Simulation summary

* GaCuCl4 (I-4): GGA-PBEsol E_form -0.9 eV atom⁻¹
* TaMoCo4Al2 (P4/mmm): GGA-PBEsol E_form -0.3 eV atom⁻¹
* Ti2PSb (P63/mmc): HSE (remark: doubtful: it includes the strain energy of another functional's geometry) E_form -1.0 eV atom⁻¹
* MoSe2 (C2/m): PET-MAD-S 1.6 (machine-learned potential) (remark: doubtful: it includes the strain energy of another functional's geometry) E_form -0.6 eV atom⁻¹; vs measured: MoSe2 (P63/mmc): formation enthalpy = -234.4 kJ/mol (298 K, fluorine combustion calorimetry)
* Mo2TiHfN2 (Pm): GGA-PBEsol E_form -1.0 eV atom⁻¹
* ZrTa3Sn2 (Fmm2): r²SCAN E_form 0.1 eV atom⁻¹
* HfZr3P4 (P-3m1), P-3m1 order with 5% unlike pairs: PET-OMAD-S (machine-learned potential) E_form -1.5 eV atom⁻¹
* SnGe3STeSe2 (Amm2): mBEEF (remark: doubtful: it includes the strain energy of another functional's geometry) E_form -0.1 eV atom⁻¹
* NiCaSi2 (Cmmm): PET-OMat-S (machine-learned potential) E_form -0.5 eV atom⁻¹
* Al2Ag2TaGe (I4/mmm): GGA-PBEsol E_form 0.0 eV atom⁻¹
* In2Gd (P6/mmm): r²SCAN E_form -0.5 eV atom⁻¹
* Sn8Pb (I4/mmm): GGA-PBEsol E_form 0.0 eV atom⁻¹
* Cu3AgRu2 (Amm2): GGA-PBEsol E_form 0.5 eV atom⁻¹
* TiTe2 (Pa-3): r2SCAN+D3(BJ) E_form -0.6 eV atom⁻¹; vs measured: TiTe2 (P-3m1): formation enthalpy = -50.9 kcal/mol
* WTiTe4 (Cmm2): rMS-RPBEl (remark: doubtful: it includes the strain energy of another functional's geometry) E_form -0.3 eV atom⁻¹
* GaCu8 (I4/mmm): HSE E_form -0.1 eV atom⁻¹